First-principles data

We ran r2SCAN meta-GGA on Sc2Mo3Ge4 in Pnma and found that its mass per unit volume is 7.49 g/cc, its formation energy with respect to competing phases is -90 meV per atom, its crystal binding energy relative to isolated atoms is 5.07 eV/atom and its DOS at EF is 0.34 per eV per atom. We ran r2SCAN meta-GGA on W4Co2C in Fd-3m and found that its mass per unit volume is 16.13 g/cc, its formation energy with respect to competing phases is 50 meV per atom, its crystal binding energy relative to isolated atoms is 6.99 eV/atom and its DOS at EF is 0.42 per eV per atom. When RbLaSiS4 in Pnma is calculated with r2SCAN meta-GGA, the mass per unit volume is 3.31 g/cc, the formation energy with respect to competing phases is -54 meV per atom and the crystal binding energy relative to isolated atoms is 4.74 eV/atom. Experimentally, RbLaSiS4 (orthorhombic) has a density of 3.358 g/cm³ (single crystal, X-ray density). We ran r2SCAN meta-GGA on Mg2Pd3Au in P21/m and found that its mass per unit volume is 9.95 g/cc, its formation energy with respect to competing phases is 10 meV per atom, its crystal binding energy relative to isolated atoms is 3.79 eV/atom and its DOS at EF is 0.36 per eV per atom. We ran r2SCAN meta-GGA on BaIrO2 in Cmcm and found that its mass per unit volume is 8.69 g/cc, its formation energy with respect to competing phases is 111 meV per atom, its crystal binding energy relative to isolated atoms is 5.47 eV/atom and its DOS at EF is 0.25 per eV per atom. We ran r2SCAN meta-GGA on Hf2ZrN2 in P-3c1 and found that its mass per unit volume is 11.26 g/cc, its formation energy with respect to competing phases is 53 meV per atom, its crystal binding energy relative to isolated atoms is 7.16 eV/atom and its DOS at EF is 0.33 per eV per atom. When Nb7B6C3 in Cmmm is calculated with r2SCAN meta-GGA, the mass per unit volume is 7.39 g/cc, the formation energy with respect to competing phases is 0 meV per atom, the crystal binding energy relative to isolated atoms is 7.33 eV/atom and the DOS at EF is 0.18 per eV per atom. We ran vdW-DF3-opt2 on InSiSe3 in P-31m and found that its mass per unit volume is 5.08 g/cc and its formation energy with respect to competing phases is -49 meV per atom.